Calculated properties

amorphous silicon aluminum oxynitride (Si0.75Al0.25O0.341N1.023) by r2SCAN with HSE06's shift (remark: a learned potential made the glass) → computed Tauc gap 4.79 eV, refractive index at 633 nm 1.928